DFT results

According to PBEsol, Al5AsTe2Se2 (Immm) (remark: doubtful: the cell and its end members may not have kept one structure) has an alloy formation enthalpy from the Immm parent compounds Al₅AsSe₄ and Al₅AsTe₄ of 19.20 meV atom⁻¹.